InGaZnO4 (R3m), Au substituting for In, 1 in 4; AK13; net μ$_{spin}$ per cell: 1.998 μ_B; maximum spin magnetic moment on a single atom: 0.860 μ_B
MgRh$_{2}$In (Fm$\bar{3}$m, cubic), Ag$_{Mg}$, 25% Ag-doped; OFR2; electronic DOS in a window of about ±0.4 eV centered on the Fermi energy: 0.521 states/eV per atom
CrPt2Ni (P4/mmm); SevenNet-0 (machine-learned potential); shear modulus (VRH average): 75.92 GPa; modulus of elasticity (Hill average): 201.8 GPa; elastic stiffness coefficient c$_{11}$: 262.6 GPa; elastic stiffness coefficient c$_{12}$: 158.0 GPa; elastic stiffness coefficient c$_{13}$: 163.4 GPa; elastic stiffness coefficient c$_{33}$: 279.1 GPa
ThCr2Si2-type Fe2ErGe2, (100) surface, 5.9 Å thick film; PBEsol+DMFT; largest local d moment surviving at long times in the paramagnet: 1.436 μ_B; highest instantaneous on-site magnetic moment of the d electrons: 2.110 μ_B; quasiparticle mass enhancement 1/Z: 3.234
Sr$_{2}$AgGeSi$_{2}$ (Fmmm, orthorhombic), C$_{Si}$, site fraction 1/8; vdW-DF3-opt1; electronic DOS in a window of about ±0.4 eV centered on the Fermi energy: 0.249 states/eV per atom
VPtGa (I4mm); r²SCAN; atomic volume: 14.1 A^3/atom
V$_{2}$MoB$_{6}$ (P6/mmm, hexagonal); r²SCAN; electronic DOS in a window of about ±0.4 eV centered on the Fermi energy: 0.399 states/eV per atom
Y$_{3}$Ga$_{2}$Sn$_{2}$ (C2/m, monoclinic); r²SCAN; mean bond length at the Sn site for 9-fold coordination: 3.152 Å
Rh2NiInB (P4/mmm); HSE; shear modulus (VRH average): 95.82 GPa; modulus of elasticity (Hill average): 249.2 GPa; elastic stiffness coefficient c$_{11}$: 395.5 GPa; elastic stiffness coefficient c$_{12}$: 132.8 GPa; elastic stiffness coefficient c$_{13}$: 118.4 GPa; elastic stiffness coefficient c$_{33}$: 347.8 GPa
SrBe$_{2}$N$_{2}$ (I4/mcm, tetragonal), (100) facet, 11.2-Å-thick slab; GGA-PBEsol; EA: 3.09 eV
Pd$_{2}$NiSb$_{6}$ (P$\bar{3}$1m, trigonal), (10$\bar{1}$0) facet, 22.9-Å-thick slab; MACE-MPA-0 (machine-learned potential); specific surface energy: 0.57 J/m²
In$_{2}$MnTeO$_{8}$ (Cmmm, orthorhombic), (010) facet, 10.4-Å-thick slab; r²SCAN; net magnetization: 0.25 μB per atom
DyNi2P2(100) surface (I4/mmm, tetragonal), 3.8 Å thick film; GGA-PBEsol (remark: doubtful); electronic DOS in a window of about ±0.2 eV centered on the Fermi energy: 1.829 states/eV per atom
In$_{4}$NPAs$_{2}$ (P$\bar{4}$2m, tetragonal), neutral V$_{In}$, cell size N$_{atoms}$ = 32; r²SCAN+D3(BJ)-ATM; electronic DOS in a window of about ±0.4 eV centered on the Fermi energy: 0.333 states/eV per atom
Ni$_{6}$InSn (P$\bar{6}$m2, hexagonal); r²SCAN; cell parameter a: 5.263 Å; unit-cell parameter c: 4.189 Å
InGa$_{2}$TeSe$_{2}$ (P1, triclinic), Br$_{Se}$ (site 4 of 4), site fraction 1/12; r²SCAN+D3(BJ); calculated maximum gap around the Fermi energy: 0.821 eV; calculated E$_{LUMO}$ − E$_{HOMO}$: 0.000 eV
Pb3Bi2S6 (C2/m), Sn substituting for Bi (site 2 of 2), 12.5% Sn; WC; calculated E$_{LUMO}$ − E$_{HOMO}$: 0.000 eV
TaFeGe (P6$_{3}$mc, hexagonal); r²SCAN; ΔE$_{f}$: -0.15 eV/atom
MgIr$_{2}$In (Fm$\bar{3}$m, cubic), (110) facet, 6.7-Å-thick slab; optB88-vdW; electronic DOS in a window of about ±0.2 eV centered on the Fermi energy: 0.693 states/eV per atom
Pu$_{4}$SbP$_{3}$ (Pm$\bar{3}$m, cubic); HSE12s; calculated energy band gap: 0.00 eV
Ni2CuAl (I4/mmm); HSE; calculated energy band gap: 0.00 eV
MgY$_{4}$Ga$_{3}$ (P4/mmm, tetragonal), neutral V$_{Mg}$, 32-atom supercell, referenced to the pure elements; GGA-PBEsol; defect formation enthalpy ΔH$_{f}$: 0.37 eV
Ca$_{2}$PbBr$_{6}$, neutral V$_{Ca}$ in a sheet, cell size N$_{atoms}$ = 27; GGA-PBEsol; E$_{vac}$ − E$_{VBM}$: 6.94 eV
InAlSb$_{2}$ (R3m, rhombohedral), Ge$_{Al}$ (site 2 of 2), site fraction 1/8; GGA-PBEsol; ΔE$_{sub}$: 0.90 eV